DFT results

Within r2SCAN, rhombohedral Ce2 Co15 Ga2 (#166) is found to have a shear modulus of 53 GPa and an E of 142 GPa. tetragonal Ca1 La2 O2 (#139) was studied in r2SCAN, where its shear modulus equals 19 GPa and its E equals 48 GPa. Within r2SCAN+rVV10, tetragonal Mg1 O4 Sn1 Zn1 (#91) is found to have a shear modulus of 75 GPa and an E of 194 GPa. Within r2SCAN+rVV10, tetragonal Cu4 Te4 Ti1 (#121) is found to have a shear modulus of 29 GPa and an E of 75 GPa. tetragonal N5 Nb1 Ti4 (#87) was studied in r2SCAN, where its shear modulus equals 191 GPa and its E equals 474 GPa. monoclinic K3 S3 Ti1 (#12) was studied in r2SCAN, where its shear modulus equals 10 GPa and its E equals 26 GPa. cubic Cu4 Gd1 Pd1 (#216) was studied in r2SCAN, where its shear modulus equals 48 GPa and its E equals 128 GPa. TmPt3Si2 (C2/m) was studied in r2SCAN, where its shear modulus equals 64 GPa and its E equals 171 GPa. Within r2SCAN+rVV10, SrAg5In7 (Imm2) is found to have a shear modulus of 29 GPa and an E of 77 GPa. Within r2SCAN, cubic Ga1 Li1 Mg6 O8 (#225) is found to have a shear modulus of 124 GPa and an E of 297 GPa. Within r2SCAN, rhombohedral Hf3 N8 Y5 (#166) is found to have a shear modulus of 154 GPa and an E of 371 GPa. orthorhombic In4 Pb1 Sr3 (#63) was studied in r2SCAN+rVV10, where its shear modulus equals 26 GPa and its E equals 64 GPa. Within r2SCAN, hexagonal B1 Hf5 Pb3 (#193) is found to have a shear modulus of 70 GPa and an E of 174 GPa. triclinic F5 Rb1 Sb1 (#1) was studied in r2SCAN+rVV10, where its shear modulus equals 9 GPa and its E equals 23 GPa. Within r2SCAN, monoclinic B16 Ni1 P16 Si31 (#5) is found to have a shear modulus of 97 GPa and an E of 231 GPa. Within r2SCAN, orthorhombic Ag1 Na3 Se2 (#72) is found to have a shear modulus of 14 GPa and an E of 37 GPa. triclinic O13 Se5 Y2 (#2) was studied in r2SCAN+rVV10, where its shear modulus equals 24 GPa and its E equals 60 GPa. Within r2SCAN, monoclinic Al2 Ge1 N4 Zn1 (#7) is found to have a shear modulus of 117 GPa and an E of 294 GPa. Within r2SCAN+rVV10, HfSb (P213) is found to have a shear modulus of 62.4 GPa and an E of 160 GPa. Within r2SCAN, triclinic Ca1 Ge1 O5 Sn1 (#2) is found to have a shear modulus of 56 GPa and an E of 146 GPa. rhombohedral O1 Ti12 Zr6 (#166) was studied in r2SCAN, where its shear modulus equals 44 GPa and its E equals 116 GPa. tetragonal B8 Cr1 Rh18 Zn10 (#127) was studied in r2SCAN, where its shear modulus equals 83 GPa and its E equals 220 GPa. hexagonal Ba1 Li1 P1 (#194) was studied in r2SCAN, where its shear modulus equals 31 GPa and its E equals 75 GPa. Within r2SCAN+rVV10, rhombohedral ordered NaBr0.5Cl0.5 (#166) is found to have a shear modulus of 16 GPa and an E of 40 GPa.